Calculations on orthorhombic Cu2CoAlTi (Cmcm, No. 63) with r2SCAN meta-GGA yield a mean distance from Al to its 14 nearest neighbours of 2.708 Å.